DFT results

formula & space group & method & calculated band gap [eV] \\
\hline
Hf$_3$TaC$_2$As$_2$ & No. 156 & r2SCAN & 0.0 \\